DFT results

Pd3AgCa3Sr [Pmm2, #25]; DFT (r2SCAN) (remark: doubtful); mixing energy relative to SrCa3Pd4 and SrCa3Ag4 in the P4/mmm structure: -12.40 meV/atom